Relaxed structures from a DFT study of Si on Hf's site near the interface of HfO2 on Si(001)

They can include metastable forms and reference structures, such as a clean host or a free molecule. Learned potentials proposed many of the starting structures, and made any amorphous part.

A periodic cell (H4Hf38O90Si105, charge -1, net moment 1 μB), relaxed in r2SCAN:
237
Lattice="10.8885 0 0 0 10.8885 0 -0.3885 -0.5417 31.6355" pbc="T T T"
O 6.549 9.676 -0.003
O 1.401 9.429 0.11
O 1.274 4.252 0.197
Si 0.16 10.481 0.343
Si 7.684 8.446 0.353
Si 2.403 3.082 0.53
Si 0.008 5.236 0.61
Si 5.491 10.841 0.572
Si 2.447 8.284 0.656
Si 7.499 3.199 0.775
Si 5.858 4.978 0.776
Si 1.227 1.331 1.654
Si 9.382 9.481 1.706
Si 4.004 4.077 1.934
Si 9.371 4.055 1.926
Si 1.193 6.788 1.933
Si 6.75 6.831 1.88
Si 3.987 9.549 1.876
Si 6.665 1.388 1.988
Si 2.58 0.04 3.163
Si 8.117 -0.018 3.179
Si 10.767 2.62 3.16
Si 5.332 8.15 3.227
Si 10.689 8.16 3.209
Si 5.264 2.683 3.342
Si 2.627 5.457 3.252
Si 8.106 5.501 3.29
Si 1.249 4.026 4.536
Si 1.215 9.534 4.53
Si 3.913 1.313 4.645
Si 9.441 1.31 4.592
Si 6.69 4.093 4.597
Si 3.97 6.807 4.616
Si 6.726 9.513 4.551
Si 9.443 6.809 4.666
Si 5.341 -0.047 5.933
Si 8.06 2.693 5.926
Si 10.813 5.396 5.941
Si 2.58 8.165 5.923
Si 10.777 -0.038 5.963
Si 2.578 2.699 5.969
Si 5.327 5.431 5.971
Si 8.049 8.164 5.966
Si 1.238 1.325 7.324
Si 6.698 1.321 7.303
Si 3.967 4.048 7.327
Si 9.434 4.042 7.29
Si 1.268 6.764 7.317
Si 6.701 6.789 7.316
Si 3.975 9.483 7.292
Si 9.417 9.494 7.339
Si 2.622 -0.042 8.642
Si 8.078 5.412 8.634
Si 8.049 -0.04 8.689
Si 5.336 2.672 8.672
Si 10.773 2.686 8.669
Si 2.62 5.405 8.698
Si 5.321 8.12 8.664
Si 10.776 8.11 8.678
Si 3.961 1.296 10.03
Si 9.428 1.327 10.032
Si 6.727 4.057 9.992
Si 9.425 6.732 10.045
Si 1.283 9.476 10.007
Si 6.669 9.47 10.041
Si 1.249 4.022 10.053
Si 4.007 6.748 10.053
Si -0.066 -0.037 11.345
Si 5.297 -0.065 11.397
Si 2.609 2.641 11.406
Si 8.079 2.717 11.356
Si -0.097 5.38 11.418
Si 5.372 5.361 11.388
Si 2.637 8.116 11.372
Si 8.016 8.064 11.372
Si 6.657 1.385 12.645
Si 9.427 9.465 12.603
Si 4.017 3.977 12.737
Si 1.33 6.725 12.731
Si 1.266 1.278 12.808
Si 9.438 4.015 12.8
Si 6.697 6.69 12.811
Si 3.955 9.445 12.802
Si 8.067 0.01 13.821
Si -0.107 8.113 13.927
Si 5.337 2.625 14.135
Si 2.716 5.354 14.08
Si 5.296 8.041 14.142
Si 2.608 -0.085 14.202
Si -0.061 2.672 14.173
Si 8.069 5.326 14.193
Si 6.766 9.546 15.16
Si 9.324 1.261 15.337
Si 9.576 6.72 15.356
Si 1.18 9.366 15.441
Si 1.387 4.031 15.509
Si 4.043 1.219 15.584
Si 6.674 3.952 15.581
Si 3.988 6.661 15.616
Si 8.238 8.284 16.383
Si 2.05 7.55 16.642
Si 10.399 10.531 16.596
Si 0.404 5.809 16.679
Si 5.653 -0.086 16.772
Si 7.753 2.237 16.788
Si 2.973 2.881 16.873
Si 5.191 5.103 17.026
O 9.254 9.411 17.242
O 7.139 7.495 17.256
O 6.721 1.048 17.351
O 4.09 3.937 17.549
H 8.435 2.795 17.989
H 2.243 7.983 18.048
O 5.134 9.793 18.005
O -0.213 0.318 18.088
O -0.029 5.358 18.179
O 2.424 2.268 18.298
O 5.767 5.664 18.46
Hf 6.023 7.832 18.855
O 7.712 8.901 19.398
Hf 9.278 10.128 19.378
Hf 1.07 1.352 19.47
O 3.991 7.832 19.587
O 1.873 10.288 19.619
O -0.226 2.794 19.845
Hf 3.874 9.937 19.782
Hf 10.082 4.799 19.9
O 8.537 6.046 19.874
O 8.064 0.755 20.047
O 4.409 0.999 19.967
O 6.027 2.924 20.026
Hf 3.973 3.084 20.216
O 2.462 4.505 20.436
Hf 6.83 4.858 20.428
O 10.161 8.689 20.392
O 6.408 6.984 20.589
O 8.514 3.659 20.659
O 10.586 0.338 20.77
O 5.682 9.758 20.799
Hf 6.256 0.952 20.95
O 4.8 4.928 21.025
Hf 3.3 6.464 21.009
O 2.205 1.981 21.081
Hf 8.171 7.832 21.163
Hf 9.263 1.924 21.42
Hf 1.031 9.579 21.447
O 0.254 5.309 21.485
O 1.568 7.598 21.509
O 3.203 9.957 21.742
O 8.287 9.723 22.112
O 4.397 2.638 22.229
Hf 1.557 3.829 22.207
O 7.431 1.818 22.394
O 4.205 7.438 22.393
O 6.889 4.922 22.485
O 9.113 6.599 22.451
O -0.257 2.853 22.596
Hf 3.277 0.863 22.849
Hf 5.32 8.928 22.805
O 5.393 0.276 22.948
O 3.015 5.238 22.878
O 6.957 7.83 22.941
Hf 0.171 6.819 22.956
O 10.604 8.95 23.039
O 1.29 -0.034 23.1
Hf 5.032 4.448 23.27
O 9.545 0.604 23.38
Si 9.261 9.875 23.395
O 2.138 2.385 23.638
Hf 7.686 6.169 23.949
O 0.803 5.092 23.986
Hf 0.342 1.566 24.109
Hf 6.689 1.467 24.291
O 1.701 7.695 24.303
O 3.248 -0.35 24.518
O 6.156 3.306 24.545
O 5.576 6.001 24.489
O 9.915 6.724 24.765
O 5.032 8.696 24.811
Hf 2.584 5.921 24.895
O 8.918 9.427 24.902
O 3.645 4.2 25.104
O 8.447 4.618 25.158
Hf 1.546 9.56 25.188
O 4.747 1.484 25.49
O 0.234 2.969 25.535
O 6.637 -0.165 25.586
O 8.142 1.787 25.707
Hf 10.408 4.904 25.724
O 0.741 0.467 25.771
O 7.489 7.149 25.782
Hf 4.662 10.361 25.999
Hf 5.529 7.235 26.212
Hf 9.286 7.932 26.306
O 1.323 5.654 26.483
O 3.534 6.814 26.472
Hf 4.213 3.039 26.56
O 0.217 8.827 26.629
Hf 7.628 3.507 26.699
O 2.869 9.439 26.774
O 5.741 4.375 26.914
Hf 7.796 0.152 27.217
Hf 0.328 1.955 27.35
O 9.633 3.547 27.275
O 5.698 9.027 27.255
O 2.339 2.811 27.434
O 9.775 6.172 27.414
O 9.691 0.65 27.774
O 8.701 9.161 27.846
O 6.846 1.888 27.874
O 4.247 0.435 27.974
Hf 2.129 6.68 28.065
O 5.906 6.791 28.256
O 1.243 0.287 28.537
Hf -0.29 9.818 28.561
O 7.705 4.464 28.69
Hf 2.86 9.932 28.7
O 4.591 3.052 28.799
O 3.478 5.367 28.771
Hf 9.86 4.776 28.95
Hf 5.709 4.934 28.932
O 1.416 8.478 28.899
O 6.779 -0.312 29.045
O 0.306 3.072 29.086
Hf 2.274 3.71 29.248
O 0.992 5.455 29.15
Hf 6.127 8.601 29.246
Hf 5.462 1.254 29.29
O 4.188 8.723 29.571
O 7.475 7.495 30.433
O 10.114 10.155 30.465
O 2.685 2.381 30.692
O 4.667 0.304 30.905
H 7.266 2.284 30.931
O 5.323 4.868 30.859
O 9.716 5.14 30.911
H 2.681 7.043 31.134

A periodic cell (H4Hf38O90Si105), relaxed in r2SCAN:
237
Lattice="10.8885 0 0 0 10.8885 0 -0.3885 -0.5417 31.6355" pbc="T T T"
O 1.297 9.376 0.177
O 1.181 4.203 0.257
Si 7.611 8.405 0.344
Si 0.099 10.476 0.371
Si 5.319 10.734 0.45
Si 2.369 3.096 0.52
Si 10.837 5.223 0.63
Si 7.41 3.191 0.724
Si 5.788 4.986 0.734
Si 2.353 8.23 0.675
Si 1.194 1.323 1.636
Si 9.291 9.477 1.687
Si 6.518 1.347 1.845
Si 9.284 4.032 1.897
Si 3.945 4.098 1.927
Si 6.684 6.809 1.876
Si 3.895 9.499 1.875
Si 1.113 6.757 1.966
Si 2.517 0.024 3.149
Si 7.994 -0.018 3.106
Si 10.705 2.608 3.121
Si 5.267 8.127 3.215
Si 10.603 8.157 3.196
Si 5.198 2.66 3.283
Si 2.564 5.445 3.262
Si 8.036 5.476 3.274
Si 9.349 1.3 4.527
Si 1.178 4.008 4.516
Si 1.143 9.523 4.506
Si 6.653 9.509 4.519
Si 3.856 1.303 4.612
Si 6.621 4.062 4.56
Si 3.905 6.798 4.609
Si 9.372 6.794 4.644
Si 5.279 -0.052 5.908
Si 10.693 -0.042 5.914
Si 2.517 2.685 5.939
Si 8 2.682 5.892
Si 5.264 5.409 5.94
Si 10.751 5.388 5.918
Si 2.513 8.163 5.904
Si 7.98 8.158 5.934
Si 1.166 1.314 7.279
Si 6.642 1.314 7.274
Si 3.904 4.037 7.298
Si 9.371 4.033 7.258
Si 1.207 6.758 7.292
Si 6.636 6.777 7.279
Si 3.911 9.481 7.264
Si 9.354 9.488 7.302
Si 2.557 -0.042 8.61
Si 5.282 2.669 8.644
Si 10.718 2.681 8.638
Si 8.019 5.408 8.602
Si 5.262 8.114 8.633
Si 10.718 8.111 8.648
Si 7.996 -0.044 8.662
Si 2.565 5.401 8.672
Si 3.903 1.295 9.996
Si 9.379 1.322 10.006
Si 1.197 4.016 10.021
Si 6.674 4.054 9.965
Si 3.953 6.746 10.027
Si 9.368 6.731 10.008
Si 1.227 9.474 9.979
Si 6.617 9.463 10.008
Si -0.111 -0.039 11.334
Si 8.034 2.719 11.335
Si 5.247 -0.066 11.367
Si 2.563 2.645 11.383
Si 5.326 5.365 11.371
Si 10.739 5.381 11.386
Si 2.586 8.121 11.351
Si 7.966 8.063 11.351
Si 6.612 1.383 12.619
Si 9.38 9.458 12.587
Si 3.969 3.986 12.717
Si 1.271 6.73 12.702
Si 1.227 1.284 12.789
Si 9.392 4.024 12.776
Si 6.654 6.695 12.797
Si 3.91 9.451 12.776
Si 8.017 0.007 13.818
Si -0.156 8.106 13.942
Si 5.303 2.637 14.128
Si 2.671 5.368 14.073
Si 5.251 8.052 14.129
Si 2.581 -0.075 14.193
Si -0.097 2.69 14.151
Si 8.033 5.334 14.192
Si 6.717 9.546 15.164
Si 9.29 1.28 15.304
Si 9.533 6.711 15.394
Si 1.164 9.364 15.425
Si 1.353 4.032 15.499
Si 4.017 1.231 15.58
Si 6.639 3.968 15.581
Si 3.951 6.679 15.604
Si 8.196 8.302 16.399
Si 10.388 10.561 16.557
Si 0.396 5.803 16.71
Si 2.03 7.567 16.665
Si 5.621 -0.072 16.802
Si 7.734 2.252 16.787
Si 2.953 2.895 16.877
Si 5.167 5.144 17.04
O 9.221 9.455 17.196
O 6.714 1.057 17.348
O 7.116 7.596 17.343
O 4.064 3.968 17.513
O -0.215 0.359 18.028
H 8.426 2.798 17.985
O 5.11 9.845 18.043
H 2.237 7.991 18.069
O 0.057 5.319 18.215
O 2.422 2.271 18.294
O 5.753 5.703 18.456
Hf 6.031 7.889 18.98
Hf 9.298 10.162 19.304
Hf 1.095 1.326 19.476
O 7.751 8.938 19.529
O 4.009 7.857 19.62
O 1.819 10.249 19.59
O 10.633 2.732 19.789
O 8.678 6.016 19.792
Hf 3.826 9.95 19.842
O 4.388 1.013 20.016
Hf 10.213 4.724 19.954
O 8.081 0.691 20.128
O 6.035 2.924 20.067
O 10.216 8.663 20.19
Hf 3.974 3.103 20.261
Hf 6.873 4.839 20.45
O 2.51 4.483 20.484
O 6.579 6.933 20.581
O 10.561 0.306 20.742
O 8.571 3.682 20.671
O 5.671 9.767 20.816
Hf 6.257 0.969 20.974
O 4.846 4.966 21.037
Hf 8.488 7.628 21.037
O 2.14 1.932 21.109
Hf 3.381 6.524 21.139
Hf 9.28 1.935 21.453
O 0.417 5.25 21.514
Hf 0.934 9.578 21.468
O 1.542 7.634 21.588
O 3.04 10.02 21.724
O 4.174 2.773 22.273
Hf 1.692 3.782 22.301
O 4.437 7.569 22.336
O 7.415 1.918 22.354
O 9.229 6.279 22.383
O 6.94 4.896 22.482
O -0.176 2.828 22.592
O 9.972 8.903 22.653
O 7.317 7.807 22.805
Hf 5.705 9 22.847
O 5.278 0.395 22.897
Hf 3.238 0.801 22.887
O 3.07 5.363 22.928
Hf 0.207 6.735 22.986
O 7.503 10.22 23.159
O 1.134 -0.262 23.28
O 9.542 0.637 23.278
Hf 5.102 4.447 23.301
Si 9.055 9.967 23.566
O 2.105 2.268 23.728
Hf 7.815 6.128 23.936
O 0.869 5.066 24.035
Hf 0.296 1.515 24.169
Hf 6.771 1.344 24.271
O 1.607 7.74 24.33
O 6.164 3.213 24.462
O 5.721 6.017 24.477
O 3.259 -0.376 24.57
O 9.943 6.719 24.756
O 5.17 8.743 24.783
Hf 2.627 5.995 24.946
O 3.698 4.261 25.115
O 9.309 9.592 25.11
O 8.511 4.606 25.214
Hf 1.577 9.58 25.315
O 4.803 1.449 25.523
O 0.253 2.956 25.559
O 6.687 -0.171 25.706
O 8.222 1.753 25.709
O 7.602 7.289 25.683
Hf 10.491 4.902 25.766
O 0.788 0.483 25.869
Hf 4.685 10.344 26.044
Hf 5.651 7.253 26.169
O 3.625 6.916 26.436
Hf 9.399 7.921 26.381
Hf 4.285 3.039 26.526
O 1.396 5.73 26.532
Hf 7.743 3.442 26.74
O 0.352 8.731 26.794
O 5.861 4.295 26.904
O 2.923 9.486 26.901
Hf 7.886 0.099 27.281
O 9.729 3.55 27.326
O 5.751 8.999 27.265
Hf 0.406 1.96 27.402
O 2.42 2.829 27.424
O 9.823 6.159 27.432
O 9.767 0.666 27.84
O 6.948 1.838 27.946
O 8.793 9.14 27.905
O 4.337 0.435 27.994
Hf 2.293 6.818 28.124
O 6.091 6.732 28.164
O 1.331 0.32 28.618
Hf -0.184 9.832 28.629
O 7.798 4.42 28.732
O 3.604 5.394 28.682
O 4.675 3.036 28.802
Hf 5.821 4.905 28.912
Hf 2.974 9.987 28.882
Hf 9.983 4.801 28.98
O 6.799 -0.382 29.104
O 0.424 3.141 29.116
O 1.492 8.565 29.067
Hf 2.395 3.778 29.207
O 1.121 5.54 29.164
Hf 6.12 8.512 29.216
Hf 5.541 1.232 29.296
O 4.138 8.401 29.377
O 7.444 7.424 30.443
O 10.094 10.189 30.495
O 4.388 0.004 30.677
O 2.728 2.482 30.715
O 5.288 4.902 30.824
H 7.208 2.309 30.873
O 9.732 5.191 30.918
H 2.603 7.001 31.158
O 6.038 9.043 31.579

A periodic cell (H4Hf38O90Si105), relaxed in r2SCAN:
237
Lattice="10.8885 0 0 0 10.8885 0 -0.3885 -0.5417 31.6355" pbc="T T T"
O 1.185 4.196 0.245
O 1.313 9.367 0.163
Si 7.621 8.409 0.33
Si 0.101 10.45 0.363
Si 5.319 10.727 0.436
Si 2.366 3.084 0.517
Si 10.835 5.212 0.612
Si 7.417 3.181 0.715
Si 5.796 4.975 0.722
Si 2.366 8.22 0.669
Si 1.19 1.311 1.626
Si 9.295 9.469 1.69
Si 6.52 1.34 1.836
Si 9.287 4.027 1.891
Si 3.948 4.092 1.917
Si 6.689 6.806 1.858
Si 3.901 9.494 1.87
Si 1.114 6.749 1.952
Si 2.519 0.019 3.144
Si 7.998 -0.02 3.103
Si 10.709 2.603 3.116
Si 5.277 8.123 3.208
Si 10.611 8.149 3.193
Si 5.204 2.657 3.276
Si 2.568 5.441 3.253
Si 8.04 5.475 3.265
Si 9.353 1.298 4.527
Si 1.185 4.004 4.511
Si 1.148 9.519 4.505
Si 6.66 9.505 4.518
Si 3.861 1.301 4.607
Si 6.626 4.061 4.556
Si 3.91 6.795 4.603
Si 9.377 6.79 4.642
Si 5.285 -0.053 5.906
Si 10.699 -0.043 5.915
Si 2.525 2.685 5.937
Si 8.006 2.683 5.892
Si 5.27 5.408 5.94
Si 10.759 5.385 5.915
Si 2.521 8.161 5.903
Si 7.988 8.156 5.935
Si 1.175 1.316 7.28
Si 6.648 1.314 7.274
Si 3.91 4.036 7.301
Si 9.379 4.034 7.259
Si 1.214 6.756 7.292
Si 6.643 6.778 7.282
Si 3.919 9.482 7.266
Si 9.36 9.487 7.306
Si 2.567 -0.039 8.613
Si 5.29 2.668 8.649
Si 10.728 2.684 8.641
Si 8.029 5.41 8.606
Si 5.271 8.118 8.639
Si 8.002 -0.043 8.667
Si 2.571 5.402 8.677
Si 10.727 8.111 8.653
Si 3.914 1.294 10.006
Si 9.389 1.326 10.008
Si 1.203 4.02 10.032
Si 6.685 4.055 9.969
Si 3.961 6.749 10.031
Si 9.376 6.733 10.019
Si 1.236 9.479 9.98
Si 6.624 9.467 10.02
Si -0.103 -0.034 11.337
Si 8.048 2.722 11.342
Si 5.257 -0.061 11.389
Si 2.574 2.649 11.392
Si 5.339 5.37 11.372
Si 10.746 5.386 11.403
Si 2.596 8.131 11.354
Si 7.976 8.067 11.364
Si 6.633 1.39 12.636
Si 9.389 9.468 12.598
Si 3.987 3.992 12.72
Si 1.281 6.749 12.709
Si 1.235 1.285 12.794
Si 9.395 4.026 12.796
Si 6.659 6.698 12.809
Si 3.917 9.448 12.798
Si 8.029 0.009 13.844
Si -0.145 8.124 13.957
Si 5.327 2.653 14.14
Si 2.697 5.391 14.063
Si 2.585 -0.07 14.207
Si -0.086 2.687 14.161
Si 8.031 5.339 14.214
Si 5.261 8.047 14.156
Si 6.728 9.542 15.19
Si 9.305 1.28 15.332
Si 9.529 6.731 15.398
Si 1.381 4.056 15.465
Si 1.166 9.378 15.459
Si 4.044 1.237 15.569
Si 6.64 3.984 15.629
Si 3.963 6.668 15.641
Si 8.189 8.298 16.45
Si 10.376 10.553 16.607
Si 0.405 5.814 16.675
Si 2.042 7.571 16.68
Si 5.629 -0.072 16.82
Si 7.745 2.259 16.805
Si 2.963 2.902 16.831
Si 5.163 5.139 17.132
O 9.208 9.454 17.243
O 6.714 1.068 17.348
O 7.09 7.576 17.367
O 4.065 3.931 17.606
H 8.444 2.808 17.995
O 10.658 0.344 18.08
O 2.299 2.198 18.129
H 2.254 7.962 18.094
O 5.132 9.84 18.07
O 0.036 5.319 18.167
O 5.72 5.719 18.568
Hf 6.089 7.907 19.056
Hf 9.303 10.181 19.383
Hf 1.108 1.354 19.469
O 7.795 8.916 19.534
O 1.867 10.243 19.59
O 4.058 7.9 19.692
O 10.637 2.773 19.782
O 8.613 6.093 19.785
O 4.472 1.068 19.868
Hf 10.136 4.811 19.895
Hf 3.866 10.028 19.863
O 8.085 0.832 19.977
O 6.104 3.001 20.003
Hf 4.063 3.159 20.221
O 10.328 8.68 20.155
O 2.633 4.607 20.435
Hf 6.926 4.912 20.52
O 8.581 3.717 20.65
O 10.623 0.337 20.8
O 6.571 7.048 20.787
O 5.678 9.802 20.835
Hf 6.308 1.024 20.897
O 2.243 2.165 20.919
Hf 3.451 6.491 21.108
O 4.931 4.935 21.174
Hf 8.534 7.822 21.239
Hf 9.309 1.97 21.366
O 0.425 5.201 21.444
Hf 1.013 9.459 21.395
O 1.679 7.549 21.532
O 3.027 10.291 21.799
O 8.473 9.859 22.054
O 4.482 2.566 22.232
Hf 1.672 3.754 22.191
O 7.456 1.951 22.262
O 9.182 6.184 22.338
O 4.331 7.561 22.472
O -0.183 2.794 22.588
O 6.981 4.745 22.582
O 10.302 8.476 22.603
Hf 5.71 8.845 22.784
O 3.128 5.188 22.929
Hf 0.23 6.629 22.944
O 5.659 0.193 23.037
O 7.37 7.825 23.053
Hf 3.616 0.822 23.18
Si 9.603 9.909 23.31
Hf 5.148 4.293 23.361
O 0.531 10.363 23.35
O 9.31 0.742 23.51
O 2.091 2.08 23.532
O 0.902 4.948 24.021
Hf 7.852 6.021 23.952
Hf 7.236 1.308 24.217
Hf 0.274 1.514 24.179
O 1.607 7.596 24.328
O 3.168 10.153 24.421
O 5.714 5.9 24.497
O 6.215 2.938 24.646
O 9.939 6.594 24.719
O 5.282 8.694 24.768
O 9.342 9.389 24.843
Hf 2.653 5.875 24.912
O 3.723 4.111 25.124
O 8.532 4.478 25.187
O 4.246 1.3 25.279
Hf 1.49 9.451 25.302
O 6.636 -0.029 25.645
O 0.318 2.902 25.571
O 0.797 0.42 25.843
Hf 10.51 4.842 25.762
O 7.61 7.101 25.762
O 8.406 1.69 25.854
Hf 4.645 10.258 25.938
Hf 5.655 7.2 26.16
Hf 9.381 7.882 26.281
O 3.629 6.854 26.4
Hf 4.277 2.863 26.514
O 1.424 5.633 26.514
Hf 7.717 3.419 26.757
O 0.343 8.634 26.802
O 5.811 4.237 26.905
O 2.918 9.441 26.864
O 5.805 9.016 27.214
Hf 7.846 0.097 27.294
O 9.743 3.515 27.322
Hf 0.393 1.9 27.419
O 2.422 2.778 27.423
O 9.847 6.128 27.39
O 8.772 9.123 27.799
O 4.341 0.445 27.91
O 9.742 0.616 27.897
O 6.852 1.829 27.89
Hf 2.268 6.766 28.079
O 6.056 6.725 28.164
O 1.308 0.266 28.598
Hf -0.209 9.773 28.619
O 7.78 4.407 28.681
O 3.589 5.39 28.7
O 4.63 3.01 28.82
Hf 2.972 9.953 28.826
Hf 5.78 4.886 28.88
Hf 9.988 4.781 28.953
O 1.513 8.527 29.041
O 6.802 -0.367 29.113
O 0.43 3.1 29.109
O 1.106 5.507 29.143
Hf 2.397 3.743 29.198
Hf 6.149 8.513 29.191
Hf 5.489 1.214 29.292
O 4.182 8.437 29.365
O 7.476 7.45 30.424
O 10.079 10.118 30.48
O 4.38 0.004 30.665
O 2.72 2.454 30.71
O 5.311 4.878 30.808
H 7.211 2.302 30.863
O 9.727 5.162 30.893
H 2.62 6.993 31.152
O 6.043 9.042 31.563

A periodic cell (H4Hf38O90Si105), relaxed in r2SCAN:
237
Lattice="10.8885 0 0 0 10.8885 0 -0.3885 -0.5417 31.6355" pbc="T T T"
O 1.399 9.411 0.102
O 1.267 4.228 0.195
Si 7.688 8.429 0.342
Si 0.158 10.463 0.332
Si 2.402 3.063 0.513
Si 0.004 5.215 0.597
Si 2.445 8.264 0.637
Si 5.486 10.819 0.552
Si 7.499 3.18 0.757
Si 5.856 4.958 0.765
Si 1.227 1.311 1.637
Si 9.382 9.463 1.694
Si 9.367 4.035 1.911
Si 4.002 4.058 1.919
Si 1.191 6.769 1.914
Si 6.75 6.812 1.864
Si 3.985 9.527 1.858
Si 6.662 1.369 1.965
Si 2.579 0.019 3.142
Si 10.766 2.601 3.139
Si 8.113 -0.036 3.158
Si 2.624 5.439 3.232
Si 5.331 8.13 3.206
Si 10.689 8.14 3.19
Si 5.264 2.663 3.321
Si 8.104 5.482 3.272
Si 1.246 4.008 4.512
Si 1.214 9.515 4.508
Si 6.724 9.495 4.528
Si 3.913 1.293 4.621
Si 9.438 1.293 4.569
Si 6.688 4.074 4.574
Si 3.968 6.788 4.592
Si 9.442 6.791 4.644
Si 5.34 -0.066 5.91
Si 10.775 -0.057 5.937
Si 2.577 2.681 5.943
Si 8.058 2.675 5.902
Si 5.323 5.411 5.946
Si 10.811 5.377 5.918
Si 2.577 8.147 5.9
Si 8.046 8.145 5.941
Si 1.237 1.308 7.295
Si 6.696 1.303 7.278
Si 3.964 4.029 7.301
Si 9.43 4.024 7.264
Si 1.265 6.746 7.292
Si 6.697 6.77 7.287
Si 3.972 9.466 7.266
Si 9.415 9.475 7.312
Si 2.62 -0.058 8.618
Si 5.333 2.654 8.65
Si 10.772 2.668 8.644
Si 8.072 5.393 8.61
Si 5.319 8.101 8.639
Si 8.047 -0.059 8.666
Si 2.617 5.385 8.675
Si 10.773 8.092 8.655
Si 3.958 1.278 10.008
Si 9.428 1.309 10.006
Si 1.246 4.003 10.029
Si 6.724 4.037 9.97
Si 4.005 6.73 10.027
Si 9.419 6.713 10.018
Si 6.667 9.45 10.016
Si 1.281 9.459 9.981
Si -0.065 -0.055 11.33
Si 8.079 2.696 11.339
Si 5.296 -0.086 11.381
Si 2.606 2.624 11.391
Si 5.368 5.344 11.373
Si -0.106 5.359 11.398
Si 8.011 8.045 11.357
Si 2.636 8.101 11.352
Si 6.661 1.363 12.631
Si 9.424 9.448 12.585
Si 4.009 3.966 12.722
Si 1.315 6.716 12.704
Si 1.263 1.262 12.794
Si 9.431 3.995 12.785
Si 6.691 6.673 12.797
Si 3.952 9.426 12.785
Si 8.067 -0.012 13.831
Si -0.113 8.098 13.935
Si 5.338 2.611 14.131
Si 2.702 5.344 14.075
Si 5.292 8.025 14.138
Si 2.609 -0.105 14.196
Si -0.068 2.653 14.166
Si 8.063 5.306 14.19
Si 6.77 9.516 15.165
Si 9.329 1.241 15.343
Si 9.569 6.694 15.361
Si 1.187 9.347 15.445
Si 1.38 4.007 15.499
Si 4.044 1.199 15.573
Si 6.673 3.937 15.585
Si 3.979 6.65 15.61
Si 8.233 8.255 16.408
Si 10.401 10.509 16.617
Si 0.401 5.78 16.691
Si 2.048 7.532 16.661
Si 5.651 -0.109 16.78
Si 7.754 2.221 16.802
Si 2.966 2.853 16.869
Si 5.18 5.09 17.034
O 9.255 9.385 17.242
O 6.72 1.03 17.343
O 7.119 7.475 17.259
O 4.077 3.919 17.52
H 8.433 2.774 18.004
O 5.13 9.775 18.001
O -0.218 0.295 18.099
H 2.233 7.954 18.069
O -0.021 5.332 18.187
O 2.403 2.229 18.272
O 5.744 5.65 18.464
Hf 6.019 7.812 18.884
O 7.722 8.872 19.398
Hf 9.284 10.104 19.401
Hf 1.078 1.332 19.488
O 3.991 7.81 19.586
O 1.872 10.262 19.616
O -0.228 2.768 19.84
Hf 3.872 9.918 19.791
Hf 10.086 4.771 19.916
O 8.537 6.012 19.861
O 8.069 0.736 20.048
O 4.422 0.977 19.962
O 6.041 2.901 20.032
Hf 3.993 3.06 20.262
O 2.477 4.476 20.444
O 10.172 8.655 20.392
Hf 6.842 4.827 20.455
O 6.418 6.953 20.601
O 8.526 3.637 20.684
O 10.592 0.311 20.777
O 5.688 9.721 20.788
Hf 6.263 0.915 20.956
O 4.813 4.901 21.048
Hf 3.305 6.438 21.021
O 2.217 1.957 21.088
Hf 8.187 7.803 21.166
Hf 9.266 1.895 21.436
O 0.269 5.285 21.485
O 1.58 7.573 21.513
Hf 1.041 9.553 21.455
O 3.206 9.939 21.742
O 8.3 9.704 22.095
Hf 1.564 3.808 22.221
O 4.414 2.605 22.251
O 7.431 1.792 22.399
O 9.123 6.56 22.442
O 4.215 7.419 22.393
O 6.901 4.886 22.503
O -0.247 2.828 22.596
Hf 5.336 8.9 22.816
O 5.404 0.237 22.94
Hf 3.283 0.831 22.874
O 3.024 5.218 22.885
O 6.979 7.811 22.943
Hf 0.177 6.795 22.96
O -0.283 8.923 23.033
O 1.296 -0.059 23.104
Hf 5.04 4.428 23.296
O 9.551 0.581 23.374
Si 9.266 9.852 23.39
O 2.144 2.359 23.645
O 0.809 5.067 23.987
Hf 7.702 6.146 23.954
Hf 0.345 1.54 24.115
Hf 6.686 1.443 24.296
O 1.7 7.669 24.304
O 3.254 -0.406 24.513
O 5.587 5.983 24.49
O 6.162 3.284 24.587
O 9.914 6.702 24.76
O 5.046 8.665 24.814
Hf 2.587 5.901 24.904
O 8.922 9.403 24.896
O 3.653 4.18 25.105
O 8.457 4.592 25.148
Hf 1.547 9.53 25.2
O 4.726 1.448 25.454
O 0.241 2.947 25.534
O 6.637 -0.186 25.581
O 8.15 1.762 25.699
Hf 10.413 4.88 25.724
O 0.747 0.44 25.772
O 7.495 7.121 25.786
Hf 4.664 10.33 25.999
Hf 5.537 7.207 26.221
Hf 9.287 7.91 26.308
O 1.326 5.635 26.484
O 3.539 6.797 26.471
Hf 4.231 3.009 26.55
O 0.222 8.797 26.636
Hf 7.625 3.489 26.685
O 2.872 9.415 26.782
O 5.74 4.372 26.912
Hf 7.799 0.135 27.209
O 9.633 3.524 27.269
O 5.708 9.007 27.253
Hf 0.333 1.936 27.35
O 2.352 2.793 27.42
O 9.777 6.15 27.408
O 9.692 0.634 27.771
O 6.821 1.87 27.841
O 8.702 9.145 27.841
O 4.247 0.421 27.961
Hf 2.131 6.668 28.068
O 5.916 6.776 28.26
O 1.245 0.271 28.537
Hf -0.288 9.802 28.558
O 7.706 4.438 28.683
Hf 2.864 9.917 28.707
O 4.591 3.038 28.792
O 3.482 5.359 28.771
Hf 9.863 4.754 28.942
Hf 5.715 4.918 28.926
O 1.42 8.467 28.907
O 6.784 -0.319 29.041
O 0.315 3.058 29.077
O 0.994 5.439 29.146
Hf 2.286 3.697 29.23
Hf 6.136 8.588 29.242
Hf 5.458 1.238 29.278
O 4.196 8.706 29.567
O 7.487 7.48 30.425
O 10.107 10.141 30.46
O 2.687 2.367 30.679
O 4.653 0.28 30.889
H 7.279 2.273 30.915
O 5.316 4.852 30.853
O 9.709 5.12 30.902
H 2.681 7.023 31.117
O 6.164 9.116 31.623
